Computed values

- phosphosilicate glass (PSG) with P:Si = 1:8 (Si32P4O74 model), reaction Si-O + NH3 → Si-NH2 + H-O of one molecule with one Si-O bond, a single typical 1.61 Å bond between the attacked Si (bound to 4 O) and the leaving O (bound to 2 Si, bond angle 156°): rev-vdW-DF2 on r²SCAN+rVV10 geometries (remark: the same calculation in r2SCAN+rVV10 missed its lab check on reaction energies; the glass is a bond-switching model; other bonds change too; the attacked bond doesn't fully break) product-state energy with the free molecule plus empty glass as the zero of energy (negative = more stable) 0.73 eV
- HF2⁻-induced splitting of GeCl3-OGeH3 (GeO2 model cluster) at its Ge–O bond under aqueous conditions, 3 additional explicit H₂O, etchant at 1 mol L⁻¹, associative reaction path: PBE0-D3(BJ)/SMD//B3LYP-D4 (remark: this method missed its lab check) Gibbs free energy of the reactant complex relative to the separated reactants at 25 °C 33.8 kJ mol⁻¹, free-energy difference at 25 °C (first intermediate, an adduct, minus separated reactants) 7.2 kJ mol⁻¹, Gibbs free energy of TS2 (Ge–O bond formation with H transfer) relative to the separated reactants at 25 °C 27.5 kJ mol⁻¹, G_rel of intermediate 2 (adduct, 25 °C, reference: reactants at infinite separation) 9.6 kJ mol⁻¹, free energy of the third transition state (2 hydrogen transfers) relative to the isolated reactants at 25 °C 11.8 kJ mol⁻¹, ΔG(INT3, adduct) vs. separated reactants at 25 °C 7.6 kJ mol⁻¹
- amorphous oxide of Ga and Zn in the atomic ratio 5:1, O atom (neighbours Ga at 1.88 Å (which has 4 O), Zn at 2.08 Å (4 O), Ga at 2.10 Å (4 O), Ga at 2.15 Å (6 O); 2.76 Å from the defect) at an O vacancy (charge +1; the missing O was bonded to 3 Ga and 1 Zn; nearest metals Ga at 1.6 Å, Ga at 1.9 Å, Zn at 2.6 Å, Ga at 2.8 Å and Ga at 3.6 Å): r2SCAN meta-GGA (remark: a learned potential made the glass; this form is never the stable one in HSE06) s-channel spin population in the atom's projector augmented-wave sphere 0.004 electrons, spin-up minus spin-down p occupancy of the atom's PAW sphere 0.050 electrons
- InGaZnO4 in a low-density amorphous state at 4.75 g/cm³, In atom (bonded to 5 O; 3.89 Å from the defect) at interstitial H (charge -1; as H on metal; nearest metals Ga at 1.6 Å, Zn at 2.1 Å, Ga at 3.2 Å, Zn at 3.4 Å and In at 3.7 Å): r2SCAN meta-GGA (remark: such values missed their lab check, which had only other elements; a learned potential made the glass; usually not the lowest form at this charge) ¹¹⁵In nuclear quadrupole coupling constant (C_Q) 289 MHz, quadrupolar asymmetry parameter ηQ 0.63